First-principles data

NbSiC2 in #160, (11-20) surface, 6.4 Å thick layer; optB88-vdW; electron affinity: 4.4 eV
Na3PS4 in #217, (001) surface, 6.9 Å thick layer; PBE+D3; electron affinity: 3.5 eV